Compound  Symmetry  Functional  Remark  E_form [eV/atom]
rhombohedral Pd2Sn4Sb  R-3m  OFR2  doubtful: it includes the strain energy of another functional's geometry  -0.24
tetragonal MgPt2Al  I4/mmm  DFT (PBEsol)  -  -0.92
monoclinic Ga5AsNSb3  Cm  AM05  doubtful: it includes the strain energy of another functional's geometry  -0.10
LaPdSn2  Cmcm  optB88-vdW  doubtful: it includes the strain energy of another functional's geometry  -0.65
LaSc2Ga2  I4/mmm  PET-OMAD-S (machine-learned potential)  -  -0.44
monoclinic Mg3La2Pd2  C2/m  mBEEF  doubtful: it includes the strain energy of another functional's geometry  -0.64
TiZr2TaSe8  P2/m  PET-OMAD-S (machine-learned potential)  doubtful: it includes the strain energy of another functional's geometry  -1.14
Ac4O4Br3Cl  I4mm  r2SCAN meta-GGA  -  -3.40